Computed values

A Zn atom (bonded to 4 O; 2.90 Å from the defect) at an O vacancy holding two H (charge +2; as one H on metal and a hydroxyl; the missing O was bonded to 1 In, 1 Ga and 1 Zn; nearest metals In at 2.0 Å, Ga at 2.0 Å, Zn at 2.5 Å, Zn at 2.9 Å and Ga at 2.9 Å) in amorphous phase of InGaZnO4 (3 K/ps quench) was studied in r²SCAN (remark: such values missed their lab check; a learned potential made the glass), where its quadrupole coupling C_Q of ⁶⁷Zn equals 25.5 MHz and its field-gradient asymmetry η equals 0.49.